We ran RPBE//rev-vdW-DF2 on the reaction Ir(EtCp)(cod)* → Ir(EtCp)* + cod* on Ir(111) precovered with 1.2 (EtCp) per nm² (1.61 nm² cell, cod: 1,5-cyclooctadiene) (remark: a lower path, on which other bonds change too, may exist; DFT didn't follow the whole path; the reactant is unbound in this method, so this means little) and found that its forward barrier Ea,fwd, referenced to the adsorbed reactant is 2.45 eV.

When the reaction Rh(acac)(cod)* → Rh(cod)* + acac* on Rh(211) precovered with 1.1 acac per nm² (1.78 nm² cell, acac: acetylacetonate, cod: 1,5-cyclooctadiene) is calculated with optB88-vdW//rev-vdW-DF2 (remark: the same calculation in rev-vdW-DF2 missed its lab check on clean surfaces' barriers; the barrier may be far too high, as the path may not begin at the reactant's lowest pose), the forward barrier Ea,fwd, referenced to the adsorbed reactant is 1.50 eV and the TS energy vs. gas-phase reactant is -2.06 eV.

We ran rev-vdW-DF2 on the reaction HCHO* → CH2* + O* on Mo(110) precovered with 2.3 (Cp) per nm² (1.75 nm² cell) (remark: this method missed its lab check on clean surfaces' barriers) and found that its forward barrier Ea,fwd, referenced to the adsorbed reactant is 0.44 eV and its reverse barrier referenced to the products adsorbed separately is 2.06 eV.